First-principles data

Within r2SCAN, ScNbCoRu (space group F-43m) is found to have a spectral position of the reflectivity minimum of 740 nm and a reflectivity at the dip of 51 %.
Within r²SCAN+U, Sr3Cr2O8 (space group P-1) is found to have a density of states effective mass for electrons of 4.9 m_0, a conduction band effective density of states Nc at room temperature of 2.7e+20 cm⁻³, a ΔE to next CB (same spin) of 0.04 eV, an energy of the opposite-spin conduction band minimum above the CBM of 0.87 eV, a mh of 5.9 m_0 and an effective hole mass for density of states calculations of 4.3 m_0.
Within r2SCAN, ordered Sr0.5Ca0.5Au (space group Amm2) is found to have a N(EF) including spin-orbit coupling of 0.67 per eV per atom.
Antimony-121 Mössbauer spectra of VSbO4 (space group I4_1md) was studied in r2SCAN, where its δ(Sb) relative to InSb equals 7.39 mm/s, its Sb Mössbauer quadrupole coupling constant e²qQ equals 2.23 mm/s, its electric field gradient (EFG) Vzz at antimony nuclei equals -5.09 ×10²¹ V/m² and its EFG asymmetry (Sb) equals 0.69.
Within r2SCAN, Rb3TcO3 (space group Cmcm) is found to have a hole mass parallel to the c-axis of 9.6 m_0.
Within r²SCAN shifted to the HSE06 gap, CuRhSe2 (space group R-3m) is found to have a refractive index for 589 nm light polarised normal to the c axis of 4.40 and a refractive index at 589 nm for light polarized along c of 4.50.
ordered Cd0.5Zn0.5O (space group P3m1) was studied in r2SCAN, where its mean atomic volume equals 12.8 Å³ per atom.
Within r2SCAN, CsRb4K3F8 (space group R-3m) is found to have an electric field gradient (EFG) Vzz at cesium nuclei of 4.34 ×10²¹ V/m², an EFG asymmetry (Cs) of 0.00, a magnitude of e²qQ/h at the Cs site of 0.360 MHz, a highest pure quadrupole resonance frequency of cesium of 0.077 MHz, an electric field gradient (EFG) Vzz at potassium nuclei of -0.85 ×10²¹ V/m² and an EFG asymmetry (K) of 0.02.